First-principles data

1. amorphous InGaZnO4 of low density (4.75 g/cm³), O atom (bonded to 1 In, 2 Ga and 1 Zn; 2.73 Å from the defect) at interstitial H (charge -1; as H on metal; nearest metals Ga at 1.6 Å, Zn at 2.4 Å, Ga at 3.3 Å, Zn at 3.4 Å and Zn at 3.5 Å): r2SCAN meta-GGA (remark: not checked against measurements; a learned potential made the glass; usually not the lowest form at this charge; without the cell's charged background, about 0.2 eV higher per unit of positive charge; with the core hole its sign may differ) O 1s binding energy shift in the initial-state approximation, relative to the O mean in the pristine film 0.45 eV, initial-state O 1s core-level binding energy shift relative to the same atom in the defect-free structure -0.30 eV